formula	space group	theory	intensity reflection coefficient at 450 nm [%]	intensity reflection coefficient at 550 nm [%]	intensity reflection coefficient at 633 nm [%]	intensity reflection coefficient at 650 nm [%]
Al3Pd2Ca	P6/mmm, no. 191	r2SCAN	51	61	71	73
Fe3Ta2Ge	P63/mmc, no. 194	r2SCAN	55	54	55	56
ordered Sr0.5Ca0.5LaSe2	P2/m, no. 10	r2SCAN+rVV10	10	11	17	17
MoMnAl2	P4mm	r2SCAN	58	57	56	56